Simulation summary

compound	space group	functional	result
cubic Rb₂SrMnBr₆	Fm3̄m	r²SCAN+U+rVV10	volume 35.1 Å³ per atom
Rh2ZnGa	P4/mmm	r²SCAN	absorption of a small sphere in water (400 to 700 nm) 17 μm²/μm³; absorption of a small sphere in water (700 to 1350 nm) 7.9 μm²/μm³